Calculated properties

cubic AlCoMnPt (F-43m) was studied in WC, where its E_f equals -0.51 eV per atom.
orthorhombic CrMoPt8V2 (Fmmm) was studied in PBEsol+SOC (remark: not the ground state), where its calculated bandgap energy equals 0.00 eV.
orthorhombic CuGaPdRu (Pmmm) was studied in DFT (PBEsol), where its near-Fermi-level density of states (DOS, window half-width ≈ 0.2 eV) equals 0.791 states/eV per atom, its ⟨v_F⟩ equals 2.940 10⁵ m/s, its isotropic shear modulus μ (Hill approximation) equals 76.94 GPa, its Hill-averaged Young's modulus equals 205.6 GPa, its polarization-averaged intraband plasma energy equals 4.534 eV and its (ρλ)_avg over directions equals 9.303 10⁻¹⁶ Ω m².
Within PBEsol+U, monoclinic GdO4Ta (P2/c) (applied [010]–[100] shear of +4.5%) is found to have a maximum atom-resolved spin moment of 6.847 μB.
Within PBEsol+D3(BJ), monoclinic As2Au2Cs3K (Pm) is found to have an atomic volume of 31.2 Å3/atom.
orthorhombic ordered CdS0.25Se0.75 (Pmn21) (under 1.5 GPa) was studied in HSE06 hybrid DFT, where its calculated bandgap energy equals 1.75 eV.
Within r2SCAN+D3(BJ), orthorhombic Ga2Te5 (Cmc21) is found to have an E_f of -0.28 eV per atom.
Within vdW-DF3-opt2, trigonal Br6GaRbZn (P312) is found to have an isotropic shear modulus μ (Hill approximation) of 7.26 GPa, a Hill-averaged Young's modulus of 19.31 GPa, a C11 of 39.26 GPa, a C12 of 18.45 GPa and a C13 of 13.49 GPa.
trigonal AsGa2InSb2 (P3m1) ((10-10) in-plane biaxial strain of -1.5%) was studied in HSE06 hybrid DFT, where its atomic volume equals 28.4 Å3/atom.
Within r2SCAN+D3(BJ), orthorhombic BrF3I4 (Imm2) is found to have a D_calc of 4.317 g/cm³, a mean NN distance of 2.224 angstrom, a lattice parameter a of 7.205 angstrom, a cell length b of 15.63 angstrom, a c of 4.404 angstrom and a mean separation ⟨d⟩ between bromine and its 2 closest neighbors of 2.611 angstrom.
tetragonal GeN4SiSr2 (I-4) (lattice parameters set to Ca2GeSiN4 values) was studied in DFT (PBEsol), where its static ε_r equals 12.2.
Within r2SCAN meta-GGA, tetragonal Nb2Ni (I4/mcm) (remark: without LO-TO splitting) is found to have an ω_max(Γ) of 318 1/cm.
tetragonal Al2Ta2Ti (P4/mbm) was studied in HSE06 hybrid DFT, where its lowest ω_opt(Γ) (< 0 if imaginary) equals 98.96 1/cm.
Within DFT (PBEsol), trigonal P2Pd2Ta (P-3m1) (remark: without LO-TO splitting) is found to have an ω_max(Γ) of 350 1/cm.
Within mBEEF, tetragonal O4SiZn2 (I-42m) is found to have an electron effective mass of 0.38 m₀.
Li2HfBr6 (P-31m) was studied in DFT-LDA, where its E_f equals -1.93 eV per atom.